{"formula": "NiRh4Al5", "sg": "P4/mmm", "xc": "DFT (r2SCAN)", "shear modulus [GPa]": 104, "Young's modulus [GPa]": 267, "Poisson ratio": 0.29, "density [g/cm³]": 7.77, "hydrostatic bulk modulus [GPa]": 207, "universal anisotropy index": 0.27}
{"formula": "tokyoite (Ba2MnV2O8(OH))", "xc": "r²SCAN+U", "energy above hull [meV/atom]": 0.0, "density [g/cm³]": 4.66}
{"formula": "Ba2LaBiO6", "sg": "Fm-3m", "xc": "DFT (r2SCAN)", "mean Bader basin volume (Ba) [Å³]": 25.4, "mean Bader basin volume (La) [Å³]": 17.2, "mean Bader basin volume (Bi) [Å³]": 12.1, "mean Bader basin volume (O) [Å³]": 15.5}
{"formula": "MgB12", "sg": "Fm-3m", "xc": "DFT (r2SCAN)", "elastic constant (C11) [GPa]": 358, "elastic constant (C12) [GPa]": 134, "elastic constant (C44) [GPa]": 243}
{"formula": "C4H14N2O10S2V", "sg": "P-1", "xc": "r²SCAN+U+rVV10", "electrons per atom (filled shells, C 2p)": 2.8, "band centre from the valence band top (filled shells, C 2p) [eV]": -5.97, "electrons per atom (filled shells, O 2p)": 4.9, "band centre from the valence band top (filled shells, O 2p) [eV]": -4.14, "electrons per atom (filled shells, S 3p)": 1.2, "band centre from the valence band top (filled shells, S 3p) [eV]": -7.27}
{"formula": "KHg(CN)2I", "sg": "Cmcm", "xc": "r²SCAN+rVV10", "mean Bader charge (K) [e]": 0.89, "mean Bader charge (Hg) [e]": 0.74, "mean Bader charge (C) [e]": 0.86, "mean Bader charge (N) [e]": -1.38, "mean Bader charge (I) [e]": -0.58}
{"formula": "C22H16N2O2", "sg": "P-1", "xc": "r²SCAN+rVV10", "nearest neighbours (H–N) [Å]": 1.02, "nearest neighbours (C–H) [Å]": 1.08, "nearest neighbours (C–O) [Å]": 1.25, "nearest neighbours (C–N) [Å]": 1.36, "nearest neighbours (C–C) [Å]": 1.37}
{"formula": "CaSn(SO4)3", "sg": "R3c", "case": "119Sn Mössbauer resonance", "xc": "DFT (r2SCAN)", "isomer shift against CaSnO3 or SnO2 (Sn) [mm/s]": -0.24, "quadrupole splitting (Sn) [mm/s]": 0.13, "field gradient Vzz (Sn) [×10²¹ V/m²]": -1.58, "field gradient's asymmetry (Sn)": 0.00}